DFT results

[PBEsol+DMFT] manganese cobalt antimonide MnCoSb3 (Cmmm, No. 65), on the lattice of MnCoBi3: largest lasting moment of a d shell in the paramagnet = 3.727 μB, largest instantaneous moment of a d shell = 3.836 μB
[PBEsol+DMFT] zirconium cobalt boride Zr2Co6B (Fm-3m, No. 225): largest lasting moment of a d shell in the paramagnet = 0.246 μB, largest instantaneous moment of a d shell = 1.426 μB, mass enhancement of the quasiparticles = 1.541